DFT results

crystal & symmetry & method & remark & result \\
\hline
Hf1 Nb4 Sb3 Te1 & Cm, #8 & r²SCAN & - & calculated E$_g$ 0.00 eV \\
Al1 La1 Si2 (10$\bar{1}$1) surface & P$\bar{3}$m1, #164 & r²SCAN & - & vacuum work function 3.64 eV \\
LaThPa8 & P4/nmm & r²SCAN & the magnetic order is undecided & magnetic moment per atom 0.02 μB/atom \\
InSBr & P21/m & HSE06 & - & calculated E$_g$ (direct) 2.72 eV \\